First-principles data

Calculations on the reaction N-H* + HfCp2Me2 → N-Hf(C5H5)Me2* + CpH (HfCp2Me2 = bis(cyclopentadienyl)dimethylhafnium) on amorphous Si₃N₄ surface with 4.3 NH₂ nm⁻² and 4.3 NH nm⁻² (1.16 nm² supercell, gas pressure 10 Pa) with transition-state theory on rev-vdW-DF2//r2SCAN+rVV10 (remark: this method missed its lab check on sticking probabilities; an approximate top, which may be no true saddle; its edge-sharing tetrahedra may be unusually reactive; one patch of a glass that a learned potential made; the slab has a lower form; with estimated vibrations) yield a common logarithm of the net per-site reaction rate in s⁻¹ at 150 °C, competition from other reactions ignored of -16.3, a common logarithm of the net per-site reaction rate in s⁻¹ at 250 °C, competition from other reactions ignored of -13.6, a common logarithm of the net per-site reaction rate in s⁻¹ at 350 °C, competition from other reactions ignored of -11.7 and a common logarithm of the net per-site reaction rate in s⁻¹ at 450 °C, competition from other reactions ignored of -10.3.
With transition-state theory on HSE06-D3(BJ)//r2SCAN+rVV10, we obtain for the reaction [I]* + HfCp(NMe2)3 → NMe2* + [I]Hf(C5H5)(NMe2)2 (HfCp(NMe2)3 = (cyclopentadienyl)tris(dimethylamido)hafnium) at a full inhibitor layer of iodoethane (bound by EtI → C2H5* + I*; 1.7 per nm²) on amorphous HfO₂ surface bearing 6.7 OH groups per nm² (1.19 nm² supercell, gas pressure 10 Pa) (remark: not checked against measurements; from a constrained structure, not a true saddle; one patch of a glass that a learned potential made; other bonds change too; with estimated vibrations) a common logarithm of the net per-site reaction rate in s⁻¹ at 150 °C, competition from other reactions ignored of -9.1, a common logarithm of the net per-site reaction rate in s⁻¹ at 250 °C, competition from other reactions ignored of -8.7 and a common logarithm of the net per-site reaction rate in s⁻¹ at 350 °C, competition from other reactions ignored of -8.5.
Calculations on the reaction O-H* + Ru(dmpd)2 → O-Ru(dmpd)* + Hdmpd (Ru(dmpd)2 = bis(2,4-dimethylpentadienyl)ruthenium) at a full inhibitor layer of acetic acid (bound by AcOH + OH* → C2H3O2* + H2O; 3.4 per nm²), less one molecule per cell, on amorphous SiO2 with 4.1 OH per nm² (1.45 nm² cell, gas at 10 Pa) with transition-state theory on r2SCAN+rVV10 (remark: not checked against measurements; a lower path may exist; a spectator ligand has slipped on or left its metal; an unconfirmed saddle; one patch of a glass that a learned potential made; the separated products may be too high; the slab has a lower form; with estimated vibrations) yield a common logarithm of the net per-site reaction rate in s⁻¹ at 150 °C, competition from other reactions ignored of -18.2, a common logarithm of the net per-site reaction rate in s⁻¹ at 250 °C, competition from other reactions ignored of -15.0 and a common logarithm of the net per-site reaction rate in s⁻¹ at 350 °C, competition from other reactions ignored of -12.9.
With transition-state theory on rev-vdW-DF2//r2SCAN+rVV10, we obtain for the reaction GaCl3 → GaCl2* + Cl* at a full inhibitor layer of butanethiol (bound by BuSH → C4H9S* + ½ H2; 5.9 per nm²), less one molecule per cell, on Mo(110) (clean surface) (1.54 nm² supercell, gas pressure 10 Pa) (remark: not checked against measurements; from a constrained structure, not a true saddle; other bonds change too; the inhibitors move aside, over an unknown barrier; the top may be a constrained point on the way into the layer; with estimated vibrations) a common logarithm of the net per-site reaction rate in s⁻¹ at 150 °C, competition from other reactions ignored of 4.3, a common logarithm of the net per-site reaction rate in s⁻¹ at 250 °C, competition from other reactions ignored of 4.2 and a common logarithm of the net per-site reaction rate in s⁻¹ at 350 °C, competition from other reactions ignored of 4.1.
With transition-state theory on r2SCAN+rVV10, we obtain for the reaction Mo(CO)6 → Mo(CO)5* + CO* at a full inhibitor layer of aniline (bound by aniline → C6H6N* + ½ H2; 2.0 per nm²) on W(110) (clean surface) (1.48 nm² supercell, gas pressure 10 Pa) (remark: not checked against measurements; an upper limit; other bonds change too; with estimated vibrations) a common logarithm of the net per-site reaction rate in s⁻¹ at 150 °C, competition from other reactions ignored of 4.2, a common logarithm of the net per-site reaction rate in s⁻¹ at 250 °C, competition from other reactions ignored of 4.2 and a common logarithm of the net per-site reaction rate in s⁻¹ at 350 °C, competition from other reactions ignored of 4.1.
With transition-state theory on HSE06-D3(BJ)//r2SCAN+rVV10, we obtain for the reaction O-H* + HfCp2Cl2 → O-Hf(C5H5)2Cl* + HCl (HfCp2Cl2 = dichlorobis(cyclopentadienyl)hafnium) on native oxide of tungsten, modeled as amorphous WO₃ with 4.1 OH per nm² (1.46 nm² supercell, gas pressure 10 Pa) (remark: r2SCAN+rVV10 missed its lab check on sticking probabilities; a lower path may exist; a structure isn't fully relaxed; one patch of a glass that a learned potential made) a common logarithm of the net per-site reaction rate in s⁻¹ at 150 °C, competition from other reactions ignored of 4.0, a common logarithm of the net per-site reaction rate in s⁻¹ at 250 °C, competition from other reactions ignored of 3.3, a common logarithm of the net per-site reaction rate in s⁻¹ at 350 °C, competition from other reactions ignored of 2.5 and a common logarithm of the net per-site reaction rate in s⁻¹ at 450 °C, competition from other reactions ignored of 1.9.
Calculations on the reaction HfCl4 → HfCl3* + Cl* at a full inhibitor layer of 2,2,6,6-tetramethyl-3,5-heptanedione (enol) (bound by Hthd → C11H19O2* + ½ H2; 1.3 per nm²) on Cu(111) (clean surface) (1.48 nm² supercell, gas pressure 10 Pa) with transition-state theory on rev-vdW-DF2//r2SCAN+rVV10 (remark: not checked against measurements; an unconfirmed saddle; includes a rearrangement of the surface; the inhibitors move aside, over an unknown barrier; with estimated vibrations) yield a common logarithm of the net per-site reaction rate in s⁻¹ at 150 °C, competition from other reactions ignored of 4.2, a common logarithm of the net per-site reaction rate in s⁻¹ at 250 °C, competition from other reactions ignored of 4.1 and a common logarithm of the net per-site reaction rate in s⁻¹ at 350 °C, competition from other reactions ignored of 4.1.
With transition-state theory on r2SCAN+rVV10, we obtain for the reaction C3H9Si* + H2O → C3H10OSi + H* at a full inhibitor layer of (dimethylamino)trimethylsilane (bound by SiMe3(NMe2) + H* → SiC3H9* + C2H7N; 3.9 per nm²) on amorphous Ta₂O₅ surface bearing 4.7 OH groups per nm² (1.27 nm² supercell, gas pressure 10 Pa) (remark: this method missed its lab check on layers' densities and losses; a higher saddle may lie on the way; one patch of a glass that a learned potential made; the loss may only thin the layer; the slab has a lower form; with estimated vibrations) a common logarithm of the net per-site reaction rate in s⁻¹ at 150 °C, competition from other reactions ignored of -11.2, a common logarithm of the net per-site reaction rate in s⁻¹ at 250 °C, competition from other reactions ignored of -8.8, a common logarithm of the net per-site reaction rate in s⁻¹ at 350 °C, competition from other reactions ignored of -7.2 and a common logarithm of the net per-site reaction rate in s⁻¹ at 450 °C, competition from other reactions ignored of -6.0.
Calculations on the reaction [C8H10N]* + Ru(EtCp)2 → EtCp* + [C8H10N]Ru(EtCp)* (Ru(EtCp)2 = bis(ethylcyclopentadienyl)ruthenium) at a full inhibitor layer of N,N-dimethylaniline (bound by PhNMe2 → C8H10N* + ½ H2; 2.2 per nm²) on bare TiN(100) (1.78 nm² cell, gas at 10 Pa) with transition-state theory on rev-vdW-DF2//r2SCAN+rVV10 (remark: not checked against measurements; from a constrained structure, not a true saddle; its electronic state is in doubt; the final products' energy is unknown; with estimated vibrations) yield a common logarithm of the net per-site reaction rate in s⁻¹ at 150 °C, competition from other reactions ignored of -75.5, a common logarithm of the net per-site reaction rate in s⁻¹ at 250 °C, competition from other reactions ignored of -61.3 and a common logarithm of the net per-site reaction rate in s⁻¹ at 350 °C, competition from other reactions ignored of -51.6.
Calculations on the reaction O-H* + MoO2Cl2 → O-MoO2Cl* + HCl at a full inhibitor layer of 1,2-ethanedithiol (bound by ethanedithiol + OH* → C2H5S2* + H2O; 2.7 per nm²), less one molecule per cell, on amorphous Al₂O₃ surface bearing 7.2 OH groups per nm² (1.11 nm² supercell, gas pressure 10 Pa) with transition-state theory on ωB97M-V//r2SCAN+rVV10 (remark: not checked against measurements; one patch of a glass that a learned potential made; the slab has a lower form; with estimated vibrations) yield a common logarithm of the net per-site reaction rate in s⁻¹ at 250 °C, competition from other reactions ignored of 0.9, a common logarithm of the net per-site reaction rate in s⁻¹ at 400 °C, competition from other reactions ignored of 0.3 and a common logarithm of the net per-site reaction rate in s⁻¹ at 550 °C, competition from other reactions ignored of 0.0.
With transition-state theory on rev-vdW-DF2//r2SCAN+rVV10, we obtain for the reaction Ru(chd)(CO)3 → C9H7O3Ru* + H* (by C-H scission; Ru(chd)(CO)3 = tricarbonyl(1,3-cyclohexadiene)ruthenium) at a full inhibitor layer of ethanol (bound by EtOH → C2H5O* + ½ H2; 5.7 per nm²), less one molecule per cell, on Ru(0001) (clean surface) (1.57 nm² supercell, gas pressure 10 Pa) (remark: not checked against measurements; an unconfirmed saddle; assumes that the H is carried off; the inhibitors move aside, over an unknown barrier; with estimated vibrations) a common logarithm of the net per-site reaction rate in s⁻¹ at 150 °C, competition from other reactions ignored of -9.7, a common logarithm of the net per-site reaction rate in s⁻¹ at 250 °C, competition from other reactions ignored of -8.6 and a common logarithm of the net per-site reaction rate in s⁻¹ at 350 °C, competition from other reactions ignored of -7.9.
With transition-state theory on rev-vdW-DF2//r2SCAN+rVV10, we obtain for the reaction O-[C4H12NSi]* + Ru(EtCp)2 → O-Ru(EtCp)* + [C4H12NSi]EtCp (Ru(EtCp)2 = bis(ethylcyclopentadienyl)ruthenium) at a full inhibitor layer of bis(dimethylamino)dimethylsilane (bound by SiMe2(NMe2)2 + H* → SiC4H12N* + C2H7N; 1.4 per nm²) on Cu2O(100) with 5.6 bridging OH per nm² (a model of copper's native oxide) (1.43 nm² cell, gas at 10 Pa) (remark: not checked against measurements; from a constrained structure, not a true saddle; the final products' energy is unknown; with estimated vibrations) a common logarithm of the net per-site reaction rate in s⁻¹ at 150 °C, competition from other reactions ignored of -45.5, a common logarithm of the net per-site reaction rate in s⁻¹ at 250 °C, competition from other reactions ignored of -37.1 and a common logarithm of the net per-site reaction rate in s⁻¹ at 350 °C, competition from other reactions ignored of -31.4.